{"compound": "TaNbPt2Pd8", "space_group": "C2/m", "method": "AM05", "remark": "doubtful: it includes the strain energy of another functional's geometry", "E_mix (ref. NbPtPd4 and TaPtPd4, both Cmmm) [meV atom⁻¹]": 0.063}